First-principles data

Within revPBE, tetragonal AgCuCl2 (space group P-4m2) (remark: doubtful: the cell and its end members may not have kept one structure) is found to have a mixing energy relative to CuCl and AgCl in the F-43m structure of 7.502 meV atom⁻¹.